| formula | space group | theory | calculated E<sub>g</sub> [eV] |
|---|---|---|---|
| PbSnMgTe<sub>3</sub> | Imm2 | SCAN0 | 1.09 |